DFT results

Within PET-OMat-S (machine-learned potential), Ir3PtZr2Si4 in P-4m2 is found to have a Voigt–Reuss–Hill shear modulus of 59.30 GPa, a modulus of elasticity (Hill average) of 161.9 GPa, an elastic modulus C11 of 250.6 GPa, an elastic modulus C12 of 169.5 GPa, an elastic modulus C13 of 167.4 GPa and an elastic modulus C33 of 295.6 GPa.

Within PET-MAD-S 1.6 (machine-learned potential), K2RbCs3P2 in P3m1 is found to have a Voigt–Reuss–Hill shear modulus of 6.69 GPa, a modulus of elasticity (Hill average) of 17.29 GPa, an elastic modulus C11 of 24.42 GPa, an elastic modulus C12 of 12.21 GPa, an elastic modulus C13 of 7.78 GPa and an elastic modulus C33 of 21.92 GPa.

HfY4Ge3O14 in R-3m was studied in SevenNet-0+D3(BJ) (machine-learned potential), where its Voigt–Reuss–Hill shear modulus equals 91.52 GPa, its modulus of elasticity (Hill average) equals 236.6 GPa, its elastic modulus C11 equals 312.6 GPa, its elastic modulus C12 equals 128.4 GPa, its elastic modulus C13 equals 140.9 GPa and its elastic modulus C33 equals 269.4 GPa.

CsZnAlP2 in C2/m was studied in PET-MAD-S 1.6 (machine-learned potential) (remark: doubtful: the cell is unstable against strain in DFT), where its Voigt–Reuss–Hill shear modulus equals 14.61 GPa, its modulus of elasticity (Hill average) equals 38.30 GPa, its isotropic Poisson ratio (VRH) equals 0.311, its polycrystalline longitudinal sound velocity equals 3.788 km/s, its transverse sound velocity vt of the polycrystalline aggregate equals 1.985 km/s and its Debye temperature derived from elastic moduli equals 223.9 K.

Within GFN1-xTB (tight binding), HgPb3Te4 in C2/c (P1 atomic arrangement with 42% mixed pairs) is found to have a Voigt–Reuss–Hill shear modulus of 40.88 GPa, a modulus of elasticity (Hill average) of 105.8 GPa, a max. Γ phonon freq. (computed cell) of 156.3 1/cm, a configurational energy (C2/m ordering taken as zero) of -1.227 meV/atom, an isotropic Poisson ratio (VRH) of 0.294 and a polycrystalline longitudinal sound velocity of 3.865 km/s.

Within PBEsol, FeCrSi2 in Fm-3m (remark: doubtful) is found to have a Voigt–Reuss–Hill shear modulus of 52.68 GPa, a modulus of elasticity (Hill average) of 146.0 GPa, an isotropic Poisson ratio (VRH) of 0.386, a polycrystalline longitudinal sound velocity of 6.729 km/s, a transverse sound velocity vt of the polycrystalline aggregate of 2.904 km/s and a Debye temperature derived from elastic moduli of 440.6 K.

Within EAM (force field), Co3PdPt in Imm2 is found to have a Voigt–Reuss–Hill shear modulus of 56.76 GPa, a modulus of elasticity (Hill average) of 155.9 GPa, an isotropic Poisson ratio (VRH) of 0.374, a polycrystalline longitudinal sound velocity of 4.736 km/s, a transverse sound velocity vt of the polycrystalline aggregate of 2.127 km/s and a Debye temperature derived from elastic moduli of 306.4 K.

Within PET-MAD-S 1.6 (machine-learned potential), Ga2Au2TiMg2 in R-3m is found to have a Voigt–Reuss–Hill shear modulus of 45.27 GPa, a modulus of elasticity (Hill average) of 117.9 GPa, an elastic modulus C11 of 185.9 GPa, an elastic modulus C12 of 101.6 GPa, an elastic modulus C13 of 57.15 GPa and an elastic modulus C33 of 125.4 GPa.

Within MACE-MPA-0 (machine-learned potential), Nb3Al in Immm is found to have a Voigt–Reuss–Hill shear modulus of 57.75 GPa, a modulus of elasticity (Hill average) of 155.2 GPa, an isotropic Poisson ratio (VRH) of 0.344, a polycrystalline longitudinal sound velocity of 5.808 km/s, a transverse sound velocity vt of the polycrystalline aggregate of 2.836 km/s and a Debye temperature derived from elastic moduli of 364.1 K. Experiment gives Nb3Al (Pm-3n) a longitudinal speed of sound of 5.76 km/s (polycrystal, 300 K) and a Debye temperature of 290 K.

GaPtZr4 in I422 was studied in PET-OMAD-S (machine-learned potential), where its Voigt–Reuss–Hill shear modulus equals 17.84 GPa, its modulus of elasticity (Hill average) equals 50.92 GPa, its elastic modulus C11 equals 145.9 GPa, its elastic modulus C12 equals 109.0 GPa, its elastic modulus C13 equals 96.19 GPa and its elastic modulus C33 equals 148.1 GPa.

CuCo3 in P-6m2 was studied in PET-OMat-S (machine-learned potential), where its Voigt–Reuss–Hill shear modulus equals 76.36 GPa, its modulus of elasticity (Hill average) equals 199.5 GPa, its elastic modulus C11 equals 294.6 GPa, its elastic modulus C12 equals 138.7 GPa, its elastic modulus C13 equals 91.89 GPa and its elastic modulus C33 equals 313.3 GPa.

Within rVV10, BiSbSeTe2 in R3m is found to have a Voigt–Reuss–Hill shear modulus of 21.08 GPa, a modulus of elasticity (Hill average) of 53.04 GPa, an elastic modulus C11 of 74.70 GPa, an elastic modulus C12 of 20.76 GPa, an elastic modulus C13 of 25.17 GPa and an elastic modulus C33 of 44.95 GPa.

Within LDA, GaBiS2 in R-3m is found to have a Voigt–Reuss–Hill shear modulus of 34.25 GPa, a modulus of elasticity (Hill average) of 83.16 GPa, an elastic modulus C11 of 94.71 GPa, an elastic modulus C12 of 20.41 GPa, an elastic modulus C13 of 34.39 GPa and an elastic modulus C33 of 69.26 GPa.

Within MACE-MPA-0 (machine-learned potential), FeCuCaP2 in I-4m2 (remark: not the ground state) is found to have a Voigt–Reuss–Hill shear modulus of 56.68 GPa, a modulus of elasticity (Hill average) of 136.3 GPa, an elastic modulus C11 of 189.8 GPa, an elastic modulus C12 of 35.69 GPa, an elastic modulus C13 of 47.78 GPa and an elastic modulus C33 of 86.18 GPa.

TlBaO6I in P312 was studied in MACE-MPA-0 (machine-learned potential), where its Voigt–Reuss–Hill shear modulus equals 24.09 GPa, its modulus of elasticity (Hill average) equals 64.41 GPa, its elastic modulus C11 equals 130.5 GPa, its elastic modulus C12 equals 81.66 GPa, its elastic modulus C13 equals 31.01 GPa and its elastic modulus C33 equals 82.72 GPa.

C7H4Br2Se in P2_1/m was studied in r²SCAN+D3(BJ), where its Voigt–Reuss–Hill shear modulus equals 3.42 GPa, its modulus of elasticity (Hill average) equals 9.37 GPa and its isotropic Poisson ratio (VRH) equals 0.371.